Computed values

According to HSE06, the (Cl_O + Sc_Zr) complex in m-zirconium oxide (charge +1, spin 1/2, on the O site with 3 Zr at a mean 2.09 Å, about C1 symmetry, nucleus: Zr with 7 O at 2.04 to 2.27 Å, 2.18 Å from the atom with the most spin) (remark: this charge is never the stable one; the isotropic part is numerically unsure by about 3 MHz; the isotropic part lacks core polarization) has a principal ⁹¹Zr hyperfine value (smallest in size) of 8.14 MHz, a principal ⁹¹Zr hyperfine value (middle in size) of 8.69 MHz and a principal ⁹¹Zr hyperfine value (largest in size) of 10.1 MHz.